Compound & Space group & System & Method & Strain energy [meV per atom] & avg. in-plane stress (+ = tension) [GPa] \\
\hline
SC16 GaAs & - & (111) in-plane biaxial strain of +0.75% & PBEsol & 0.970 & 1.018 \\
ordered Si$_{0.5}$Ge$_{0.5}$ & P3m1 & (0001) in-plane biaxial strain of +4.5% & r2SCAN & 51.50 & 7.849 \\